Computed values

formula & space group & case & functional & remark & mass-weighted lattice relaxation ΔQ between the 0 and -1 charge states [amu^½ Å] & largest atom displacement on changing charge state, 0/-1 [Å] \\
\hline
monoclinic hafnium(IV) oxide & P21/c, monoclinic & H_i–Ti_Hf center, spin-polarized, total moment 1 μB at charge state 0 and 0 μB at charge state -1, not the lowest-energy structure but a metastable one at charge state 0 & HSE & one charge is never the lowest (negative U) & 4.81 & 1.10 \\
4H-carborundum & P63mc, hexagonal & O_i–H_i center, spin-polarized, total moment 1 μB at charge state 0 and 0 μB at charge state -1, not the lowest-energy structure but a metastable one at charge state -1 & HISS & one charge is never the lowest (negative U) & 2.09 & 0.29 \\